Compound & Symmetry & System & Method & Remark & Conduction-band effective mass [m0] \\
\hline
ordered Mo0.75W0.25O3 & Cm & biaxially strained by +2% in the (001) plane & SOGGA11 & doubtful & 1.23 \\
Ga4AlBAs4Sb2 & Cm & - & r2SCAN+SOC & - & 0.07 \\
AgAuCl4 (silver tetrachloroaurate) & C2/m & - & rev-vdW-DF2 & doubtful & 1.33 \\
ordered Cd0.5Zn0.5Te & Pna2_1 & -1.2% axial strain in the [001] direction & PBEsol & - & 0.08 \\
CsNaBi2Ti4O12 & Amm2 & biaxially strained by -0.5% in the (001) plane & r2SCAN & doubtful & 0.79 \\
CaMgAl2O5 & Cm & - & r2SCAN & - & 0.41 \\
ordered HfS0.2Se1.8 & P3m1 & - & LDA & - & 0.44 \\
Rb4BeAsP & P1 & - & r2SCAN & - & 0.30 \\
C8H14O6Se2 & P-1 & - & rVV10 & doubtful & 1.76 \\
Mg2MnCdSeTe3 & Pm & - & PBEsol & not the ground state; doubtful & 0.13 \\
4H-germanium carbide & - & ε = -4.5% along [0001], all other strain components zero & LMBJ & - & 0.37 \\
YGaSe3 & Pnma & - & r2SCAN & doubtful & 0.37 \\
KAsF4 & Pmn21 & - & PBEsol & - & 1.51 \\
C6H11NSe5 & P1 & - & r2SCAN+D3(BJ)-ATM & doubtful & 2.41 \\
YScInN3 & Imm2 & ε = +1.5% along [001], all other strain components zero & PBEsol & - & 0.38 \\
Cd2As2O7 (cadmium pyroarsenate) & P-1 & - & LDA & - & 0.28 \\
Mg3Zn5S6Te2 & P3m1 & - & vdW-DF2 & - & 0.18 \\
Sr2MoO5 & I4mm & at the lattice parameters of Ba2MoO5 & AM05 & - & 6.36 \\
C6H14O5 & C2 & at a pressure of 1.5 GPa & mBEEF & - & 2.74 \\
BaAl2Hf2O8 & P-3 & at the lattice parameters of BaAl2Ti2O8 & LDA+U & - & 0.47 \\
C18H8O4 & P2_1/c & - & TASK & - & 2.79 \\
BaSrPb2Te4 & P2/m & - & SOGGA & - & 0.19 \\
C6H6BIO2 & P-1 & at a pressure of 1.5 GPa & r2SCAN & - & 1.87 \\
Ba2SrZr3O9 & Pmm2 & - & PBEsol & - & 0.56 \\